Computed values

Br at the Σ5 (210)/[001] symmetric tilt GB in body-centred cubic Mo, Γ = 1/0.89 atoms/nm²
functional: r2SCAN
remark: this method missed its lab check
segregation energy at the most stable site, relative to a substitutional site in bulk Mo (negative = favorable segregation): -2.13 eV